DFT results

tetragonal FePt2Ni (I-4m2, tetragonal) by EAM (force field) → volume 12.7 Å³/atom
tetragonal Nb4TaAlMo2 (P4/mmm, tetragonal) by DFT (PBEsol) → volume 16.7 Å³/atom
monoclinic Hf3Ni2Si4 (C2/m, monoclinic) by DFT (PBEsol) → volume 14.7 Å³/atom
trigonal Sc2Rh3Ga (P-3m1, trigonal) by DFT (PBEsol) → volume 15.1 Å³/atom
LiCdInTeSe2 (P1) by HSE06 hybrid DFT → volume 29.2 Å³/atom
orthorhombic Ag2SiTe3 (Imm2, orthorhombic) by r2SCAN meta-GGA → volume 30.5 Å³/atom
tetragonal IrNi (I41/amd, tetragonal) by DFT (PBEsol) → volume 12.3 Å³/atom
orthorhombic ZrSc2Pt3Zn3 (Amm2, orthorhombic) by r2SCAN+D3(BJ)-ATM → volume 17.1 Å³/atom